First-principles data

tetragonal CoMnTeO₆ in P4₂nm | r2SCAN+U (remark: may be too low, without LO-TO splitting) | largest phonon frequency in the Brillouin zone 755 cm⁻¹
monoclinic SrCa₅Se₆ in C2/m | HSE06 | electronic part of the relative permittivity (εel) 4.94 | optical index n 2.22 | double refraction 0.000 | reflectance in the transparent region below the gap 0.144 | clamped-ion polarisability 43.2 Å³ per formula unit